Calculated properties

PBE0-D4//rev-vdW-DF2 run on solid Al2(C12H18N2O2)(Me)4 (C12H18N2O2 has SMILES CC([O-])=CC(C)=NCCN=C(C)C=C(C)[O-]), crystalline molecular solid, P-1 symmetry, primitive-cell Z = 1 (remark: the same calculation in rev-vdW-DF2 missed its lab check on differences between like compounds; melting and decomposition are ignored; this method overstates metal-organics' vapor pressures, on average over tenfold; a very soft mode may overstate the entropy and pressure) finished: log10 of the vapor pressure in Pa (25 °C) = -3.6, log10 of the vapor pressure in Pa (125 °C) = 2.4, log10 of the vapor pressure in Pa (175 °C) = 4.3, log10 of the vapor pressure in Pa (225 °C) = 5.9, sublimation temperature at a vapor pressure of 1 Torr = 393 K